Crystal & Space group & Case & Functional & Remark & Electron effective mass m* [m_0] \\
\hline
Tl$_6$SiGeF$_{14}$ & Cmmm & -1.2% biaxial strain parallel to (100) & PBEsol & doubtful & 0.48 \\
Ga4TeSe3 & P3m1 & -2.4% uniaxial strain along [11-20] & PBE+rVV10L & doubtful & 0.09 \\
BaCaHf2O6 & P4/mmm & on the lattice of BaSrHf2O6 & r2SCAN & - & 0.50 \\
GaB3N2P2 & P-6m2 & - & rev-vdW-DF2 & - & 0.36 \\